First-principles data

1. hydrogen-terminated Si(110) surface, reaction SiCl4(g) + H* → SiCl3* + HCl(g) (exchange with a surface group; the two bonds swap partners) at a surface Si atom, 1.25 nm² cell: r²SCAN+rVV10 (remark: not checked against measurements) barrier height referenced to the adsorbed state 2.79 eV, TS energy vs. separated reactants 2.50 eV, reverse barrier from the adsorbed products 1.94 eV, overall activation energy, largest rise from any state to a later one, with desorption included 2.79 eV
2. amorphous SiO2 with 1.4 × 10¹⁴ free OH groups/cm², etch step (*O)3Si(OH) + HF(g) + HF(g) → (*O)3SiF + HF(g) + H2O(g) (HF replacing OH, with a second HF as the proton's relay), at the Si that starts bonded to O at 1.62, O at 1.64, O at 1.64 and O at 1.66 Å, whose 1.62 Å bond breaks, 1.45 nm² cell: RPBE//r²SCAN+rVV10 (remark: r2SCAN+rVV10 missed its lab check on barriers; one patch of a glass that a learned potential made; one site of one small amorphous model; other bonds change too; the surface is metastable, as it has a lower form) E_act (adsorbed reactants → TS) 0.90 eV, ETS (relative to separated reactants) 0.50 eV, reverse barrier from the adsorbed products 1.05 eV, overall activation energy (maximum energy rise from any state to any later state, desorption included) 0.90 eV
3. β-phase Si3N4(0001) with surface group densities of 6.0 nm⁻² (NH2) and 6.0 nm⁻² (NH), reaction N-MoCl4* + NH3 + NH3 → N-MoCl3(NH2)* + NH3·HCl (co-reactant's ligand exchange; following N-H* + MoCl5 → N-MoCl4* + HCl; the grafted Mo is bonded to one N of the surface; one surface proton has also moved), 1.50 nm² cell: ωB97M-V//r²SCAN+rVV10 (remark: r2SCAN+rVV10 missed its lab check on barriers; the saddle may be that of another motion) barrier height referenced to the adsorbed state 1.01 eV, TS energy vs. separated reactants -0.34 eV, reverse activation energy from an intermediate 0.47 eV
4. otherwise H-covered Si(001)-2×1, reaction CH3* + H* → CH4(g) (recombinative desorption) at neighbouring atoms of two dimers in one row (Ge-CH3 and Ge-H), 2.36 nm² cell: HSE06-D3(BJ)//r²SCAN+rVV10 (remark: r2SCAN+rVV10 missed its lab check on barriers; a state with two lone dangling bonds may have a lower, spin-polarized form) ΔE‡ (from the start of the path) 2.60 eV, reverse barrier from the adsorbed products 1.36 eV
5. amorphous Al2O3 with 7.2 OH per nm², reaction O-H* + RuCpEt(CO)2 → O-Ru(C5H5)(CO)2* + C2H6 (RuCpEt(CO)2 = dicarbonyl(cyclopentadienyl)(ethyl)ruthenium), 1.11 nm² cell: r²SCAN+rVV10 (remark: this method missed its lab check on barriers; includes a surface proton's move; one patch of a glass that a learned potential made; the saddle may be that of another motion; the slab has a lower form) surface reaction barrier starting from the adsorbed state 1.78 eV
6. 4H-SiC(0001) with a single hydrogen atom chemisorbed on each first-layer Si atom, etch step (*C)3SiH + H2O(g) → (*C)3Si(OH) + H2(g) (H2O replacing H), 0.98 nm² cell: HSE06-D3(BJ)//r²SCAN+rVV10 (remark: r2SCAN+rVV10 missed its lab check on barriers; on the hexagonally stacked one of this polytype's two terraces) E_act (adsorbed reactants → TS) 1.66 eV, ETS (relative to separated reactants) 1.54 eV, reverse barrier from the adsorbed products 2.41 eV
7. W(110) (clean surface), reaction CHO2* → CHO* + O* at a full inhibitor layer of HCOOH (bound by HCOOH → CHO2* + ½ H2; 7.4 per nm²), 1.48 nm² cell: r²SCAN+rVV10 (remark: this method missed its lab check on layers' densities and losses; a higher saddle may lie on the way) barrier height 1.70 eV